Computed values

We ran r2SCAN+rVV10 on a loss peak (mostly the bend of OH bonded to Mo and Si) in the infrared difference spectrum (after less before, reacting groups only, field normal to the surface, 20 cm-1 line width) of the step O-H* + O-MoCl4* → (O)2MoCl3* + HCl (earlier: MoCl5 binds at O-H and loses Cl as HCl) on amorphous SiO2 surface model (OH coverage = 4.1 nm⁻²) (1.5 nm² cell) (remark: not checked against measurements; one small patch, and a learned potential made the glass; the product may have lower forms) and found that its infrared (IR) absorption intensity lost per simulation cell, as for one line of the same height is 57 km/mol.
We ran r2SCAN+rVV10 on a loss peak (mostly the Si-H stretch of SiH bonded to three Si; the higher in wavenumber of 2 such) in the infrared difference spectrum (after less before, reacting groups only, field normal to the surface, 20 cm-1 line width) of the step SiH2Cl* → SiH* + HCl(g) (at two bonded surface atoms (Si-SiH2Cl and Si-H)) on otherwise H-covered Si(110) (1.3 nm² cell) (remark: not checked against measurements; this method's intensities are noisy on Si and Ge, and weak ones by twofold or more; the product may have lower forms) and found that its infrared (IR) absorption intensity lost per simulation cell, as for one line of the same height is 9.7 km/mol.
When a loss peak (mostly the N-H stretch of weakly hydrogen-bonded NH bonded to two Si) in the infrared difference spectrum (after less before, reacting groups only, field normal to the surface, 20 cm-1 line width) of the step N-H* + MoCl5 → N-MoCl4* + HCl on β-Si3N4(0001) with 6.0 NH2/nm² and 6.0 NH/nm² (1.5 nm² cell) is calculated with r2SCAN+rVV10 (remark: not checked against measurements; the product may have lower forms), the infrared (IR) absorption intensity lost per simulation cell, as for one line of the same height is 22 km/mol.
We ran r2SCAN+rVV10 on a loss peak (mostly the Ge-H stretch of GeH bonded to three Ge) in the infrared difference spectrum (after less before, reacting groups only, field normal to the surface, 20 cm-1 line width) of the step GeH3* → GeH* + H2(g) (at two bonded surface atoms (Ge-GeH3 and Ge-H)) on otherwise H-covered Ge(110) (1.4 nm² cell) (remark: not checked against measurements; this method's intensities are noisy on Si and Ge, and weak ones by twofold or more; the product may have lower forms) and found that its infrared (IR) absorption intensity lost per simulation cell, as for one line of the same height is 25 km/mol.
When a loss peak (mostly the O-H stretch of OH bonded to Hf) in the infrared difference spectrum (after less before, reacting groups only, field normal to the surface, 20 cm-1 line width) of the step OH* + aniline → NHPh* + H2O on (-111) facet of monoclinic HfO2 hydroxylated to 2.3 terminal and 2.3 bridging OH sites per nm² (1.3 nm² cell) is calculated with r2SCAN+rVV10 (remark: not checked against measurements; the product may have lower forms), the infrared (IR) absorption intensity lost per simulation cell, as for one line of the same height is 13 km/mol.